Calculated properties

- monoclinic HfO₂, Ti_Hf-Hᵢ, charge 0, spin 1/2, about C1 symmetry, nucleus: O with 1 H at 0.99 Å, 1 Ti at 2.15 Å and 2 Hf at 2.18 to 2.25 Å, 2.15 Å from the atom with the most spin: PBEsol on HSE06 geometries isotropic ¹⁷O HFCC 3.19 MHz, A_dip(¹⁷O) (A∥ = A_iso + 2A_dip) -0.89 MHz, electric quadrupole interaction constant eQV_zz/h of O-17 -5.37 MHz, net unpaired spin inside the atomic Voronoi polyhedron 0.006 electrons
- low quartz (SiO₂), N_O-Hᵢ, charge +1, spin 1/2, about C1 symmetry, nucleus: O with 2 Si at 1.59 to 1.63 Å, 2.62 Å from the atom with the most spin: PBEsol on HSE06 geometries isotropic ¹⁷O HFCC -4.96 MHz, A_dip(¹⁷O) (A∥ = A_iso + 2A_dip) -6.73 MHz, electric quadrupole interaction constant eQV_zz/h of O-17 -4.68 MHz, net unpaired spin inside the atomic Voronoi polyhedron 0.039 electrons
- beta-Ga2O3 (space group C2/m), Co on Ga's site, charge -1, spin 3/2, on the Ga site with 6 O at a mean 2.00 Å, about Cs symmetry, nucleus: O with 3 Ga at 1.84 to 2.03 Å and 1 Co at 2.09 Å, 2.09 Å from the atom with the most spin, mean of 3 alike: HSE06 isotropic ¹⁷O HFCC -11.9 MHz, A_dip(¹⁷O) (A∥ = A_iso + 2A_dip) -2.45 MHz, net unpaired spin inside the atomic Voronoi polyhedron 0.034 electrons, s-orbital spin population in the atom's PAW sphere 0.004 electrons, p-orbital spin population in the atom's PAW sphere 0.025 electrons
- bixbyite In2O3 (space group Ia-3), S on O's site, charge +3, spin 1/2, about C1 symmetry, nucleus: O with 1 S at 1.59 Å and 2 In at 2.42 to 2.44 Å, 1.59 Å from the atom with the most spin: HSE06 (remark: this charge is never the stable one) isotropic ¹⁷O HFCC -22.0 MHz, A_dip(¹⁷O) (A∥ = A_iso + 2A_dip) -41.8 MHz, electric quadrupole interaction constant eQV_zz/h of O-17 -9.07 MHz, η 0.79, net unpaired spin inside the atomic Voronoi polyhedron 0.232 electrons, s-orbital spin population in the atom's PAW sphere 0.004 electrons
- monoclinic HfZrO₄ (space group Pc), Cu_Hf defect, polar orthorhombic phase, Hf and Zr in alternate (001) planes, charge +2, spin 3/2, about C1 symmetry, nucleus: O with 1 Hf at 2.04 Å, 1 Zr at 2.15 Å and 1 O at 2.31 Å, 2.88 Å from the atom with the most spin: r2SCAN on HSE06 geometries (remark: a lower, rearranged state exists; in a test radical the isotropic part was over 25% off the all-electron value) isotropic ¹⁷O HFCC -27.1 MHz, A_dip(¹⁷O) (A∥ = A_iso + 2A_dip) -34.7 MHz
- alpha-Al₂O₃, Oᵢ-Oᵢ, charge +2, spin 1, about C1 symmetry, nucleus: O with 4 Al at 1.84 to 2.03 Å, 5.64 Å from the atom with the most spin: PBEsol on HSE06 geometries isotropic ¹⁷O HFCC -8.26 MHz, A_dip(¹⁷O) (A∥ = A_iso + 2A_dip) -7.74 MHz, electric quadrupole interaction constant eQV_zz/h of O-17 1.74 MHz, net unpaired spin inside the atomic Voronoi polyhedron 0.092 electrons
- m-ZrO₂, Nᵢ defect, charge -2, spin 1/2, about C1 symmetry, nucleus: O with 4 Zr at 2.09 to 2.87 Å, 2.42 Å from the atom with the most spin: r2SCAN on HSE06 geometries (remark: this charge is never the stable one; in a test radical the isotropic part was over 25% off the all-electron value) isotropic ¹⁷O HFCC -2.05 MHz, A_dip(¹⁷O) (A∥ = A_iso + 2A_dip) -2.97 MHz
- InGaZnO4 (space group P2/m), vacancy of Zn, Ga and Zn ordered in rows, charge +1, spin 1/2, about C1 symmetry, nucleus: O with 1 O at 1.32 Å, 1 Ga at 2.03 Å and 1 Zn at 2.18 Å, 1.32 Å from the atom with the most spin: r2SCAN on HSE06 geometries (remark: the state is in doubt; in a test radical the isotropic part was over 25% off the all-electron value) isotropic ¹⁷O HFCC -54.1 MHz, A_dip(¹⁷O) (A∥ = A_iso + 2A_dip) -60.3 MHz
- argutite (GeO₂), N_O defect, charge +2, spin 1/2, about C1 symmetry, nucleus: O with 1 N at 1.41 Å and 3 Ge at 1.98 to 2.18 Å, 1.41 Å from the atom with the most spin: PBEsol on HSE06 geometries (remark: this charge is never the stable one) isotropic ¹⁷O HFCC -5.35 MHz, A_dip(¹⁷O) (A∥ = A_iso + 2A_dip) -13.2 MHz, electric quadrupole interaction constant eQV_zz/h of O-17 -12.1 MHz, net unpaired spin inside the atomic Voronoi polyhedron 0.067 electrons
- wurtzite ZnO (space group P6₃mc), V_Zn-Hᵢ, charge 0, spin 1/2, about C1 symmetry, nucleus: O with 4 Zn at 1.95 to 1.99 Å, 3.02 Å from the atom with the most spin: HSE06 isotropic ¹⁷O HFCC -4.14 MHz, A_dip(¹⁷O) (A∥ = A_iso + 2A_dip) -6.36 MHz, electric quadrupole interaction constant eQV_zz/h of O-17 -0.69 MHz, η 0.35, net unpaired spin inside the atomic Voronoi polyhedron 0.034 electrons, s-orbital spin population in the atom's PAW sphere 0.001 electrons
- sinoite (Si₂N₂O), V_O-V_Si, charge -3, spin 1/2, about C1 symmetry, nucleus: O with 2 Si at 1.63 Å, 3.75 Å from the atom with the most spin: HSE06 isotropic ¹⁷O HFCC -4.45 MHz, A_dip(¹⁷O) (A∥ = A_iso + 2A_dip) -0.34 MHz, electric quadrupole interaction constant eQV_zz/h of O-17 -5.49 MHz, η 0.07, net unpaired spin inside the atomic Voronoi polyhedron 0.003 electrons, p-orbital spin population in the atom's PAW sphere 0.001 electrons
- zircon-type HfSiO₄, N_O defect, charge +3, spin 1, about C1 symmetry, nucleus: O with 1 Si at 1.63 Å and 2 Hf at 2.10 to 2.34 Å, 2.69 Å from the atom with the most spin: DD-PBE0 on HSE06 geometries (remark: this charge is never the stable one; a lower, rearranged state exists) isotropic ¹⁷O HFCC -4.73 MHz, A_dip(¹⁷O) (A∥ = A_iso + 2A_dip) -2.33 MHz, electric quadrupole interaction constant eQV_zz/h of O-17 -3.03 MHz, net unpaired spin inside the atomic Voronoi polyhedron 0.025 electrons